First-principles data

With transition-state theory on optB88-vdW//r2SCAN+rVV10, we obtain for the reaction C4H9S* + H2 → BuSH + H* at a full inhibitor layer of butanethiol (bound by BuSH → C4H9S* + ½ H2; 6.1 per nm²) on W (110), bare (supercell area 1.48 nm², p_gas = 10 Pa) (remark: r2SCAN+rVV10 missed its lab check on layers' densities and losses; a higher saddle may lie on the way; a lower path may exist; the loss may only thin the layer) a log10 of the net rate per site in s⁻¹ at 150 °C, for this reaction in the absence of competing ones of -19.8, a log10 of the net rate per site in s⁻¹ at 250 °C, for this reaction in the absence of competing ones of -14.4, a log10 of the net rate per site in s⁻¹ at 350 °C, for this reaction in the absence of competing ones of -10.8 and a log10 of the net rate per site in s⁻¹ at 450 °C, for this reaction in the absence of competing ones of -8.3.
Calculations on the reaction Ru(dmpd)* + H2 → RuH* + Hdmpd on methylated amorphous SiO2 (a model of SiOCH), with 2.8 Si-CH3 and 1.4 OH per nm², carrying the product of O-H* + Ru(dmpd)2 → O-Ru(dmpd)* + Hdmpd (1.45 nm² cell, gas at 10 Pa) with transition-state theory on r2SCAN+rVV10 (remark: not checked against measurements; a spin crossing wasn't calculated; one patch of a glass that a learned potential made; the precursor's own reaction is doubtful; the product can fall back, so it assumes a further step that takes 1 s; the slab may have a lower form) yield a log10 of the net rate per site in s⁻¹ at 150 °C, for this reaction in the absence of competing ones of -7.1, a log10 of the net rate per site in s⁻¹ at 250 °C, for this reaction in the absence of competing ones of -7.8, a log10 of the net rate per site in s⁻¹ at 350 °C, for this reaction in the absence of competing ones of -8.4 and a log10 of the net rate per site in s⁻¹ at 450 °C, for this reaction in the absence of competing ones of -8.8.
Calculations on the reaction MoCl5 → MoCl4* + Cl* at a full inhibitor layer of 1,3-diisopropylimidazol-2-ylidene (bound by IiPr → C9H15N2* + ½ H2; 1.7 per nm²) on bare (100) face of TiN (supercell area 1.78 nm², p_gas = 10 Pa) with transition-state theory on optB88-vdW//r2SCAN+rVV10 (remark: not checked against measurements; its electronic state is in doubt; no saddle was found; the product can fall back, so it assumes a further step that takes 1 s; the products lie above the transition state; with estimated vibrations) yield a log10 of the net rate per site in s⁻¹ at 250 °C, for this reaction in the absence of competing ones of -7.0, a log10 of the net rate per site in s⁻¹ at 400 °C, for this reaction in the absence of competing ones of -5.5 and a log10 of the net rate per site in s⁻¹ at 550 °C, for this reaction in the absence of competing ones of -4.5.
With transition-state theory on rev-vdW-DF2//r2SCAN+rVV10, we obtain for the reaction O-H* + ZrCp(NMe2)3 → O-Zr(C5H5)(NMe2)2* + HNMe2 (ZrCp(NMe2)3 = (cyclopentadienyl)tris(dimethylamido)zirconium) at a full inhibitor layer of butanethiol (bound by BuSH + OH* → C4H9S* + H2O; 3.3 per nm²), less one molecule per cell, on OH-terminated amorphous HfO₂ (6.7 OH nm⁻²) (supercell area 1.19 nm², p_gas = 10 Pa) (remark: not checked against measurements; an unconfirmed saddle; one patch of a glass that a learned potential made; the separated products may be too high; with estimated vibrations) a log10 of the net rate per site in s⁻¹ at 150 °C, for this reaction in the absence of competing ones of 0.2, a log10 of the net rate per site in s⁻¹ at 250 °C, for this reaction in the absence of competing ones of -0.8 and a log10 of the net rate per site in s⁻¹ at 350 °C, for this reaction in the absence of competing ones of -1.4.
With transition-state theory on rev-vdW-DF2//r2SCAN+rVV10, we obtain for the reaction C4H7O2* + H2O → nPrCOOH + OH* at a full inhibitor layer of butanoic acid (bound by nPrCOOH → C4H7O2* + ½ H2; 6.3 per nm²) on Ru (0001), bare (supercell area 1.57 nm², p_gas = 10 Pa) (remark: r2SCAN+rVV10 missed its lab check on layers' densities and losses; includes a rearrangement of the surface; the saddle may be that of another motion) a log10 of the net rate per site in s⁻¹ at 150 °C, for this reaction in the absence of competing ones of -7.7, a log10 of the net rate per site in s⁻¹ at 250 °C, for this reaction in the absence of competing ones of -4.8, a log10 of the net rate per site in s⁻¹ at 350 °C, for this reaction in the absence of competing ones of -3.1 and a log10 of the net rate per site in s⁻¹ at 450 °C, for this reaction in the absence of competing ones of -2.4.
Calculations on the reaction Ru(tmm)(CO)3 → Ru(CO)3* + tmm* (Ru(tmm)(CO)3 = tricarbonyl(trimethylenemethane)ruthenium) at a full inhibitor layer of p-toluidine (bound by toluidine → C7H8N* + ½ H2; 4.0 per nm²), less one molecule per cell, on Cu (111), bare (supercell area 1.48 nm², p_gas = 10 Pa) with transition-state theory on rev-vdW-DF2//r2SCAN+rVV10 (remark: not checked against measurements; from a constrained structure, not a true saddle; the inhibitors move aside, over an unknown barrier; the product can fall back, so it assumes a further step that takes 1 s; the top may be a constrained point on the way into the layer; with estimated vibrations) yield a log10 of the net rate per site in s⁻¹ at 150 °C, for this reaction in the absence of competing ones of -15.6, a log10 of the net rate per site in s⁻¹ at 250 °C, for this reaction in the absence of competing ones of -15.2 and a log10 of the net rate per site in s⁻¹ at 350 °C, for this reaction in the absence of competing ones of -14.8.
With transition-state theory on rev-vdW-DF2//r2SCAN+rVV10, we obtain for the reaction O-H* + Ru(tmm)(CO)3 → O-Ru(CO)3(tmm·H)* (Ru(tmm)(CO)3 = tricarbonyl(trimethylenemethane)ruthenium) at a full inhibitor layer of aniline (bound by aniline + OH* → C6H6N* + H2O; 3.6 per nm²) on wz-CoO(0001) with 5.7 bridging OH nm⁻², as a model of the native oxide on cobalt (supercell area 1.40 nm², p_gas = 10 Pa) (remark: not checked against measurements; an upper limit; from a constrained structure, not a true saddle; the final products' energy is unknown; the true top may be higher; this method nearly closes the oxide's gap; with estimated vibrations) a log10 of the net rate per site in s⁻¹ at 150 °C, for this reaction in the absence of competing ones of -28.0, a log10 of the net rate per site in s⁻¹ at 250 °C, for this reaction in the absence of competing ones of -22.8 and a log10 of the net rate per site in s⁻¹ at 350 °C, for this reaction in the absence of competing ones of -19.2.
With transition-state theory on optB88-vdW//r2SCAN+rVV10, we obtain for the reaction F* + HfCl4 → Cl* + HfFCl3 at a full inhibitor layer of (dimethylamino)trimethylsilane (bound by SiMe3(NMe2) → SiMe3(NMe2)*; 0.9 per nm²) on a-Al₂O₃ surface covered with fluorine at 7.2 atoms/nm² (supercell area 1.11 nm², p_gas = 10 Pa) (remark: not checked against measurements; from a constrained structure, not a true saddle; one patch of a glass that a learned potential made; the slab has a lower form; with estimated vibrations) a log10 of the net rate per site in s⁻¹ at 150 °C, for this reaction in the absence of competing ones of 2.1, a log10 of the net rate per site in s⁻¹ at 250 °C, for this reaction in the absence of competing ones of 4.0 and a log10 of the net rate per site in s⁻¹ at 350 °C, for this reaction in the absence of competing ones of 3.9.
Calculations on the reaction O-H* + Hf(NMe2)4 → O-Hf(NMe2)3* + HNMe2 (Hf(NMe2)4 = tetrakis(dimethylamido)hafnium) at a full inhibitor layer of bis(dimethylamino)dimethylsilane (bound by SiMe2(NMe2)2 + H* → SiC4H12N* + C2H7N; 2.0 per nm²) on amorphous MoO3 with 4.1 OH per nm² (a model of molybdenum's native oxide) (1.46 nm² cell, gas at 10 Pa) with transition-state theory on r2SCAN+rVV10 (remark: not checked against measurements; from a constrained structure, not a true saddle; one patch of a glass that a learned potential made; the true top may be higher; with estimated vibrations) yield a log10 of the net rate per site in s⁻¹ at 150 °C, for this reaction in the absence of competing ones of 4.1, a log10 of the net rate per site in s⁻¹ at 250 °C, for this reaction in the absence of competing ones of 4.1 and a log10 of the net rate per site in s⁻¹ at 350 °C, for this reaction in the absence of competing ones of 4.0.
With transition-state theory on optB88-vdW//r2SCAN+rVV10, we obtain for the reaction Mo(PhEt)* + H2 → Mo(H2)* + PhEt on amorphous WO3 with 4.1 OH per nm² (a model of tungsten's native oxide), carrying the product of Mo(PhEt)2 → Mo(PhEt)* + PhEt (1.46 nm² cell, gas at 10 Pa) (remark: not checked against measurements; a lower path may exist; from a constrained structure, not a true saddle; one patch of a glass that a learned potential made; the precursor's own reaction is doubtful; with estimated vibrations) a log10 of the net rate per site in s⁻¹ at 150 °C, for this reaction in the absence of competing ones of -8.3, a log10 of the net rate per site in s⁻¹ at 250 °C, for this reaction in the absence of competing ones of -6.0, a log10 of the net rate per site in s⁻¹ at 350 °C, for this reaction in the absence of competing ones of -4.4 and a log10 of the net rate per site in s⁻¹ at 450 °C, for this reaction in the absence of competing ones of -3.2.
Calculations on the reaction O-H* + Ru(tmm)(CO)3 → O-Ru(CO)3(tmm·H)* (Ru(tmm)(CO)3 = tricarbonyl(trimethylenemethane)ruthenium) at a full inhibitor layer of acetylacetone (enol) (bound by Hacac + OH* → C5H7O2* + H2O; 2.5 per nm²) on OH-terminated disordered RuO₂ layer on Ru(0001) at 3.8 OH/nm², modelling native ruthenium oxide (supercell area 1.57 nm², p_gas = 10 Pa) with transition-state theory on r2SCAN+rVV10 (remark: not checked against measurements; one patch of a glass that a learned potential made; the product can fall back, so it assumes a further step that takes 1 s; with estimated vibrations) yield a log10 of the net rate per site in s⁻¹ at 150 °C, for this reaction in the absence of competing ones of -15.9, a log10 of the net rate per site in s⁻¹ at 250 °C, for this reaction in the absence of competing ones of -15.5 and a log10 of the net rate per site in s⁻¹ at 350 °C, for this reaction in the absence of competing ones of -15.3.
With transition-state theory on r2SCAN+rVV10, we obtain for the reaction C4H7O2* + H2O → nPrCOOH + OH* at a full inhibitor layer of butanoic acid (bound by nPrCOOH + NH2* → C4H7O2* + NH3; 4.3 per nm²) on amorphous Si₃N₄ with surface densities of 4.3 NH₂ and 4.3 NH per nm² (supercell area 1.16 nm², p_gas = 10 Pa) (remark: this method missed its lab check on layers' densities and losses; a higher saddle may lie on the way; a lower path may exist; an unconfirmed saddle; its edge-sharing tetrahedra may be unusually reactive; one patch of a glass that a learned potential made; the loss may only thin the layer; the slab has a lower form; with estimated vibrations) a log10 of the net rate per site in s⁻¹ at 150 °C, for this reaction in the absence of competing ones of -1.2, a log10 of the net rate per site in s⁻¹ at 250 °C, for this reaction in the absence of competing ones of -0.3, a log10 of the net rate per site in s⁻¹ at 350 °C, for this reaction in the absence of competing ones of 0.3 and a log10 of the net rate per site in s⁻¹ at 450 °C, for this reaction in the absence of competing ones of 0.7.
With transition-state theory on r2SCAN+rVV10, we obtain for the reaction MoF6 → MoF4* + F* + F* at a full inhibitor layer of aniline (bound by aniline → C6H6N* + ½ H2; 2.6 per nm²), less one molecule per cell, on bare Mo(110) (1.54 nm² cell, gas at 10 Pa) (remark: not checked against measurements; from a constrained structure, not a true saddle; with estimated vibrations) a log10 of the net rate per site in s⁻¹ at 250 °C, for this reaction in the absence of competing ones of 4.2, a log10 of the net rate per site in s⁻¹ at 400 °C, for this reaction in the absence of competing ones of 4.1 and a log10 of the net rate per site in s⁻¹ at 550 °C, for this reaction in the absence of competing ones of 4.1.